## (100)-oriented Nb₂Pd surface [I4/mcm, No. 140], 9.5 Å thin film
r2SCAN results
surface energy: 2.01 J/m2